DFT results

[r2SCAN+rVV10] O2 on a fluorinated β-Ga2O3(010) slab with 2.9 terminal and 8.7 bridging F per square nanometre, coverage 0.73 × 10¹⁴ cm⁻², molecular state (remark: not checked against measurements; the surface is metastable, as it has a lower form): adsorption energy, negative when adsorption is favourable = -0.31 eV
[optB88-vdW//rev-vdW-DF2] MoOBr4 on Mo/N-terminated β-Mo2N(001) (remark: the same calculation in rev-vdW-DF2 missed its lab check): surface binding energy of the adsorbate, Eb (negative if bound) = -6.47 eV, formation energy w.r.t. Mo(s) + HBr(g) + H2O(g) + H2(g) = -7.89 eV
[RPBE-D3//r2SCAN+rVV10] N2O adsorbed on Si(100)-(2×1), with one H on each dimer atom, coverage 0.85 per nm², intact (remark: not checked against measurements; at best metastable, as a reacted form is lower in r2SCAN+rVV10): adsorption energy, negative when adsorption is favourable = -0.14 eV
[ωB97M-V//r2SCAN+rVV10] ZrCp(NMe2)3 adsorbed on hydroxylated α-Al2O3(0001), with 15.3 bridging OH per nm², coverage 0.73 × 10¹⁴ cm⁻², molecular state (remark: not checked against measurements): adsorption energy, negative when adsorption is favourable = -1.22 eV
[r2SCAN+rVV10//rev-vdW-DF2] CH3OH adsorbed on Ru(10-11) (remark: the same calculation in rev-vdW-DF2 missed its lab check): surface binding energy of the adsorbate, Eb (negative if bound) = -0.97 eV, reaction energy to form it from the gases CH4, H2O and H2 = 0.31 eV
[RPBE-D3//r2SCAN+rVV10] SiH2(NHtBu)2 adsorbed on chlorinated monoclinic HfO2(-111), with 2.3 terminal Cl and 6.9 bridging Cl per nm², coverage 0.76 per nm², intact (remark: not checked against measurements): adsorption energy, negative when adsorption is favourable = -0.69 eV
[rev-vdW-DF2] CH3 adsorbed on Al/Ni-terminated NiAl(110) precovered with 2.4 (Cp) per nm², 1.64 nm² cell (remark: this method missed its lab check on clean surfaces; the search may have missed a lower arrangement of the layer): surface binding energy of the adsorbate, Eb (negative if bound) = -1.57 eV
[rev-vdW-DF2//r2SCAN+rVV10] HCl adsorbed on an α-cristobalite SiO2(101) slab carrying 4.9 Si-CH3 per nm², coverage 0.61 × 10¹⁴ cm⁻², molecular state (remark: not checked against measurements): adsorption energy, negative when adsorption is favourable = -0.31 eV
[rev-vdW-DF2//r2SCAN+rVV10] TiCl4 adsorbed on fluorinated anatase TiO2(101), with 5.2 terminal F and 5.2 bridging F per nm², coverage 0.86 per nm², intact (remark: not checked against measurements): adsorption energy, negative when adsorption is favourable = -0.29 eV
[rev-vdW-DF2//r2SCAN+rVV10] HCl adsorbed on bare GaSb(110), coverage 0.63 per nm², intact (remark: the same calculation in r2SCAN+rVV10 missed its lab check): adsorption energy, negative when adsorption is favourable = -0.40 eV
[RPBE//rev-vdW-DF2] adsorbed CH3CH2CHCH2 on Rh(211) (remark: the same calculation in rev-vdW-DF2 missed its lab check): surface binding energy of the adsorbate, Eb (negative if bound) = -0.69 eV, formation energy with CH4(g) and H2(g) as reference states = 3.14 eV
[r2SCAN+rVV10] EtNH2 adsorbed on bare NiSi(010), in the setting Pnma, whose b is the shortest axis, coverage 0.89 × 10¹⁴ cm⁻², molecular state (remark: not checked against measurements; the thin slab distorts; the surface is metastable, as it has a lower form): adsorption energy, negative when adsorption is favourable = -1.74 eV
[rev-vdW-DF2//r2SCAN+rVV10] ZrCp(NMe2)3 adsorbed on bare monoclinic ZrO2(-111), coverage 0.75 × 10¹⁴ cm⁻², molecular state (remark: not checked against measurements): adsorption energy, negative when adsorption is favourable = -2.14 eV
[optB88-vdW//rev-vdW-DF2] (CH3)3CNH2 adsorbate on the N/Ti-terminated TiN(100) facet (remark: the same calculation in rev-vdW-DF2 missed its lab check): surface binding energy of the adsorbate, Eb (negative if bound) = -1.19 eV, reaction energy to form it from the gases CH4, NH3 and H2 = 1.41 eV
[RPBE-D3//r2SCAN+rVV10] InEt3 adsorbed on amorphous InGaZnO4 with 6.9 OH per nm², coverage 0.86 × 10¹⁴ cm⁻², molecular state (remark: not checked against measurements; one small patch, and a learned potential made the glass; the surface is metastable, as it has a lower form): adsorption energy, negative when adsorption is favourable = -1.23 eV
[vdW-DF2] COS on an otherwise clean W(110) surface, coverage 0.88 × 10¹⁴ cm⁻², molecular state (remark: the same calculation in r2SCAN+rVV10 missed its lab check; at best metastable, as a reacted form is lower in r2SCAN+rVV10): adsorption energy, negative when adsorption is favourable = -1.75 eV
[RPA@PBEsol//r2SCAN+rVV10] SiCl4 on an otherwise clean Pt(111) surface, coverage 0.94 × 10¹⁴ cm⁻², molecular state (remark: not checked against measurements; partly dissociated, with a bond stretched by over 18%; at best metastable, as a reacted form is lower in r2SCAN+rVV10): adsorption energy, negative when adsorption is favourable = -0.57 eV
[rev-vdW-DF2] Si2H6 surface species on an MoSi2(112) slab (tetragonal, Si-terminated) (remark: this method missed its lab check): surface binding energy of the adsorbate, Eb (negative if bound) = -0.39 eV, formation energy with SiH4(g) and H2(g) as reference states = -0.28 eV
[rev-vdW-DF2] CH2NH adsorbed on Al-terminated Al3Ti(110) (remark: this method missed its lab check): surface binding energy of the adsorbate, Eb (negative if bound) = -1.59 eV, reaction energy to form it from the gases CH4, NH3 and H2 = 0.82 eV
[r2SCAN+rVV10] WCl5 on the bare MgO(100) surface, coverage 0.71 × 10¹⁴ cm⁻², molecular state (remark: not checked against measurements; a bond of the surface opens): adsorption energy, negative when adsorption is favourable = -3.06 eV
[optB88-vdW//rev-vdW-DF2] AlHI2 adsorbed on Al/Sc-terminated Al3Sc(111) (remark: the same calculation in rev-vdW-DF2 missed its lab check; some starts fell apart, so it may be short-lived): surface binding energy of the adsorbate, Eb (negative if bound) = -2.23 eV, formation energy E_f with respect to solid aluminum and gaseous HI and H2 = -3.86 eV
[r2SCAN+rVV10//rev-vdW-DF2] cyclo[CH(SiCl3)CHCHCHCH] adsorbate on IrSi(011) with Si termination (axes b < a < c) (remark: the same calculation in rev-vdW-DF2 missed its lab check): surface binding energy of the adsorbate, Eb (negative if bound) = -2.22 eV, energy of formation from HCl(g), SiH4(g), CH4(g) and H2(g) = 1.86 eV
[r2SCAN+rVV10//rev-vdW-DF2] SiF3CH3/NbSi2(10-12) (Si-terminated) (remark: the same calculation in rev-vdW-DF2 missed its lab check): surface binding energy of the adsorbate, Eb (negative if bound) = -0.33 eV, energy of formation from CH4(g), SiH4(g), HF(g) and H2(g) = -4.45 eV
[rev-vdW-DF2] N,N'-diisopropylacetamidine adsorbed on bare Cu(111), coverage 0.67 per nm², intact (remark: the same calculation in r2SCAN+rVV10 missed its lab check): adsorption energy, negative when adsorption is favourable = -0.82 eV